{"formula": "wolfram", "sg": "Pm3̄n", "case": "Nb diffusion by exchange with a vacancy, on the W sublattice, in a pair with one W vacancy", "xc": "r2SCAN meta-GGA", "Bader charge of Nb (at the transition state) [e]": 0.75, "magnetic moment of Nb (at the transition state) [μB]": 0, "relaxation volume (at the transition state) [Å³]": -4.0, "shortest Nb-W distance (at the transition state) [Å]": 2.53}
{"formula": "layered hexagonal BeO alloyed with Zn (8.33% of the cation sublattice), flat layers imposed", "case": "no applied stress, one SQS realization with cell contents Be₄₄Zn₄O₄₈", "xc": "DFT (PBEsol)", "remark": "not checked against measurements", "energy relative to the wurtzite phase [meV per formula unit]": 278.1}
{"formula": "amorphous ternary oxide containing indium and zinc in a mole ratio of 1 to 3", "case": "In atom (bonded to 5 O; 3.91 Å from the defect) at an O vacancy holding one H (charge +1; as H on metal; the missing O was bonded to 1 In and 3 Zn; nearest metals Zn at 1.8 Å, Zn at 2.0 Å, In at 2.4 Å, Zn at 2.5 Å and Zn at 3.0 Å)", "xc": "LAK on r2SCAN geometries", "remark": "such values missed their lab check, which had only other elements; a learned potential made the glass", "quadrupole coupling C_Q of ¹¹⁵In [MHz]": 286}
{"formula": "amorphous phase of In-Ga-Zn-O with 3:2:1 cation stoichiometry", "case": "O atom (bonded to 2 Ga and 1 Zn; 3.03 Å from the defect) at interstitial H (charge -1; as H on metal; nearest metals Zn at 1.8 Å, In at 1.9 Å, Ga at 2.6 Å, Ga at 3.0 Å and In at 3.0 Å)", "xc": "LAK on r2SCAN geometries", "remark": "such values missed their lab check; a learned potential made the glass; usually not the lowest form at this charge", "quadrupole coupling C_Q of ¹⁷O [MHz]": 4.68}
{"formula": "CuCl (110)", "case": "reaction Cu(PEt3)2* + Cl* → Cu vacancy + CuCl(PEt3)2(g) at a top Cu atom (originally bonded to 3 Cl), surface area of 1.60 nm² per cell", "xc": "ωB97M-V//r2SCAN+rVV10", "remark": "not checked against measurements; the whole slab distorted, so it may not be the real surface", "desorption energy of the etch product [eV]": 2.49}
{"formula": "clean aluminum (111) surface", "case": "ordered monolayer of the phosphonic acid C12H27O3P (R-PO(OH)2 → RPO3* + H2, R = dodecyl), molecular coverage 4.84 nm⁻², 1 per periodic cell", "xc": "rev-vdW-DF2", "remark": "this kind of calculation missed its lab check; the molecules pull a cation off the surface, and may etch it", "monolayer thickness (from the uncoated surface's top atom to the molecules', not counting H) [Å]": 16.5}
{"formula": "anatase TiO2 with 1 Al for Ti and 1 V for Ti in 16 formula units", "case": "lowest arrangement found, stress-free, space group Pm, the ideal anatase cell's axes a ≤ b", "xc": "r2SCAN+rVV10", "remark": "not checked against measurements", "lattice constant a [Å]": 3.760, "lattice constant b [Å]": 3.765, "lattice constant c [Å]": 9.477, "volume per formula unit [Å³]": 33.54, "largest deviation of a cell angle from 90° [degrees]": 0.2}
{"formula": "amorphous La2Si2O7", "case": "reaction La-O + H2 → La-H + H-O of one molecule with one La-O bond, at one 2.43 Å bond picked as typical, with the attacked La bonded to 8 O, and the leaving O to 1 Si and 2 La at angles of 108° and 157° to the bond, with the molecule beside it, before it reacts", "xc": "r2SCAN+rVV10", "remark": "a learned potential made the glass", "Bader charge of the attacked La [e]": 2.26, "Bader charge of the leaving O [e]": -1.55, "Bader charge of the molecule's attacking H [e]": -0.07, "Bader charge of the transferred H [e]": 0.06}
{"formula": "bare β-Si₃N₄ (0001) surface", "case": "surface Si atom (bonded to 3 N, and to C of the adsorbate; 0.2 Å below the adsorbate-free surface's top heavy atom) beside intact adsorbed AlEt3, at a coverage of 0.67/nm²", "xc": "r2SCAN+rVV10", "remark": "the surface is metastable, as it has a lower form; at best metastable, as a reacted form is lower", "shortest bond length Si-N [Å]": 1.63, "longest bond length Si-N [Å]": 1.82, "bond length Si-C (to the adsorbate) [Å]": 1.90}
{"formula": "monoclinic HfO2", "sg": "P21/c", "case": "interstitial Rh, charge 0, spin 1/2, about C1 symmetry, nucleus: Hf with 7 O at 2.13 to 2.26 Å and 1 Rh at 2.46 Å, 2.46 Å from the atom with the most spin", "xc": "r2SCAN on HSE06 geometries", "remark": "this charge is never the stable one", "net spin on the atom (in its Voronoi cell) [electrons]": -0.024}
{"formula": "amorphous Ga-Zn oxide (Ga:Zn = 1:5)", "case": "Ga atom (bonded to 4 O; 3.45 Å from the defect) at interstitial H (charge -1; as a hydroxyl; nearest metals Zn at 2.2 Å, Zn at 2.3 Å, Zn at 2.3 Å, Zn at 2.4 Å and Zn at 2.5 Å)", "xc": "HSE06 on r2SCAN geometries", "remark": "such values missed their lab check; a learned potential made the glass; it may ionize in a larger cell; metals trap two of the electrons, and in HSE06 such forms are almost never as stable as charge +1", "quadrupole coupling C_Q of ⁷¹Ga [MHz]": -18.9}
{"formula": "one O atom on free-standing monolayer 1H-WSe₂ with a double Se vacancy spanning both faces at minimum separation", "xc": "transition-state theory on rev-vdW-DF2 on r2SCAN+rVV10 geometries", "remark": "not checked against measurements; bonds of the sheet break open; only between two bound sites, not for getting free; assumes that the spin changes freely; leaving the opening costs more; rough, by a factor of ten or more; no tunnelling", "log10 of the rate of crossing the barrier through the sheet in s⁻¹ (from where it lands, 25 °C)": -16.1, "log10 of the rate of crossing the barrier through the sheet in s⁻¹ (from where it lands, 400 °C)": 0.2}
{"formula": "O dangling bond (backed by one Hf) near the interface of amorphous HfO₂ on monolayer MoS₂", "case": "1.4 Å into the amorphous HfO2 from interface 1, total charge +1, reaction: O-H + H on an anion → bare O + H2", "xc": "r2SCAN+rVV10", "remark": "one path at one site in one model; the atom ends bonded to another, not bare; more than one step, with one saddle converged; only H's modes are counted; not checked against measurements", "zero-point correction to the forward barrier (with hydrogen) [eV]": -0.278, "zero-point correction to the forward barrier (with deuterium) [eV]": -0.197, "zero-point correction to the reverse barrier (with hydrogen) [eV]": -0.061, "zero-point correction to the reverse barrier (with deuterium) [eV]": -0.043, "zero-point correction to the reaction energy (with hydrogen) [eV]": -0.217, "zero-point correction to the reaction energy (with deuterium) [eV]": -0.154}
{"formula": "amorphous In-Ga oxide (In:Ga = 3:1)", "case": "In atom (bonded to 5 O; 3.75 Å from the defect) at an O vacancy holding two H (charge 0; as two H on metals; the missing O was bonded to 2 In and 2 Ga; nearest metals Ga at 1.8 Å, In at 2.3 Å, Ga at 2.5 Å, In at 2.6 Å and Ga at 3.5 Å)", "xc": "r2SCAN meta-GGA", "remark": "such values missed their lab check, which had only other elements; a learned potential made the glass", "quadrupole coupling C_Q of ¹¹⁵In [MHz]": -249, "field-gradient asymmetry η": 0.69}
{"formula": "m-zirconium(IV) oxide", "case": "Y replacing Zr", "xc": "r2SCAN with HSE06 band edges", "remark": "a further charge may be stable; this method missed its lab check", "highest stable charge [e]": 1, "lowest stable charge [e]": -1}
{"formula": "Co solute at the fcc Rh Σ3 (112)[11̄0] STGB", "case": "substitutional (Rh replaced), solute loading 1.41 atoms per nm²", "xc": "DFT-LDA", "magnetic moment of the Co solute [μB]": 1.39}
{"formula": "fluorinated monoclinic ZrO₂(1̄11) surface at a F coverage of 18.0 nm⁻²", "case": "reaction Zr* + 4 F* + 2 CH3CN(g) → Zr vacancy + ZrF4(CH3CN)2(g) at a top Zr atom (originally bonded to 6 F; already out on the surface, 6.4 Å from its lattice site), on a reconstructed surface, cell area 1.33 nm²", "xc": "r2SCAN+rVV10", "remark": "not checked against measurements; the surface has many rebuilt forms, and lower ones may exist; the surface is metastable, as it has a lower form", "overall reaction energy per atom removed [eV]": 1.22}
{"formula": "clean AlSb(110)", "case": "neutral Sn atom on Al's site, 1.61 nm² cell", "xc": "RPBE//r2SCAN+rVV10", "remark": "r2SCAN+rVV10 missed its lab check", "segregation energy from the sixth atomic layer to the top atomic layer (negative if favourable) [eV]": -0.82, "segregation energy from the sixth atomic layer to the second atomic layer (negative if favourable) [eV]": -0.30, "segregation energy from the sixth atomic layer to the third atomic layer (negative if favourable) [eV]": -0.27, "segregation energy from the sixth atomic layer to the fourth atomic layer (negative if favourable) [eV]": -0.17}
{"formula": "O_i near the SiO₂/Si-strained Si₀.₇₅Ge₀.₂₅(001) interface", "case": "0.1 Å into the Si₀.₇₅Ge₀.₂₅ from interface 1, 2 Si neighbours at charge 0, 2 Si at charge -2", "xc": "r2SCAN meta-GGA", "remark": "one site in one model; a metastable level in HSE06; its rebonding leaves an atom further out short of a bond; the same calculation in HSE06 missed its lab check", "transition level above valence band of Si0.75Ge0.25 (-1/-2) [eV]": 0.53}
{"formula": "columbium", "sg": "Im3̄m", "case": "vacancy-mediated vanadium diffusion on the Nb sublattice, path: the lowest for long-range travel", "xc": "DFT (PBEsol)", "remark": "an unconfirmed saddle; this method missed its lab check", "migration volume (positive if pressure raises the barrier) [Å³]": 1.3}
{"formula": "ZrCp(NMe2)3 adsorbed on bare wurtzite ZnO(10-10)", "case": "undissociated, 0.54 molecules/nm²", "xc": "RPBE-D3//r2SCAN+rVV10", "remark": "not checked against measurements; partly dissociated, with a bond stretched by over 18%", "adsorption energy (negative if bound) [eV]": -3.03}
{"formula": "tantalum(IV) carbide", "sg": "Fm3̄m", "case": "Br trapped at a vacancy of C, Br adjacent to 6 Ta and 12 C", "xc": "r2SCAN+rVV10 on rescaled r2SCAN geometries", "remark": "not checked against measurements; the small cell strains the interstitial, raising its energy", "binding energy of interstitial Br to the vacancy (positive if they attract, without zero-point energy) [eV]": 5.69, "binding energy of interstitial Br to the vacancy (positive if they attract, with zero-point energy from r2SCAN) [eV]": 5.69}
{"formula": "Si vacancy with added 4 H near the interface of HfO2/SiO2 on Si0.75Ge0.25(001) strained to Si", "case": "3.1 Å beneath interface 1 in Si₀.₇₅Ge₀.₂₅, upper (001) Si₀.₇₅Ge₀.₂₅–SiO₂ interface", "xc": "r2SCAN meta-GGA", "remark": "one site in one model; shallow levels aren't counted", "stable charge across the gap of Si0.75Ge0.25 [e]": 0.00}
{"formula": "(101) facet of SiO₂ in the α-cristobalite phase capped with 4.9 OCH₃ per nm²", "case": "surface C atom (bonded to 3 H, and to C of the adsorbate; 1.7 Å above the adsorbate-free surface's top heavy atom) beside reacted GaMe3 (split into C2H6Ga (on O) and C2H6 (with CH3 from the slab, with no bond to the surface)), at a coverage of 0.61/nm²", "xc": "PBEsol ΔSCF on r2SCAN+rVV10 geometries", "remark": "its lab check passed, but had no case like this; other products may be lower", "core-level C 1s binding energy (from the vacuum level of the adsorbate-free surface, calibrated to one measured line) [eV]": 289.61}